| formula | space group | system | method | result |
|---|---|---|---|---|
| monoclinic Hf₂Se₇TeZr₂ | Cm | at 3 GPa | HSE06+D3(BJ) | calculated band gap 0.00 eV |
| tetragonal In₈W | I4/mmm | - | r²SCAN | density of states within about 0.2 eV of the Fermi level 0.608 states/eV per atom |
| SiClF3 | Cmc21 | at 4 GPa | HSE06+D3 | lattice constant a 6.775 Å; lattice constant b 9.643 Å; lattice constant c 4.586 Å; density 2.672 g/cm³; mean distance to the nearest neighbour 1.647 Å; mean distance from the Si site to its 3 nearest neighbours 1.568 Å |
| tetragonal Cu₂InY₂ | P4/mbm | +2.4% [110] uniaxial strain, lateral dimensions fixed | SG4 | density of states within about 0.2 eV of the Fermi level 0.785 states/eV per atom; energy relative to the unstrained cell 3.963 meV/atom; uniaxial stress, positive in tension 2.747 GPa |